CdSn3O4 in No. 38, (001) plane strained biaxially by +1% | rVV10 | DOS near E_F (about ±0.2 eV) 0.038 states/eV per atom | energy difference ΔE with respect to the unstrained lattice 1.312 meV atom⁻¹ | avg. in-plane stress (+ = tension) 1.135 GPa
NbTi2Ru3 in No. 123, using the ZrTi2Ru3 cell parameters | HSE06 hybrid DFT | DOS near E_F (about ±0.2 eV) 0.250 states/eV per atom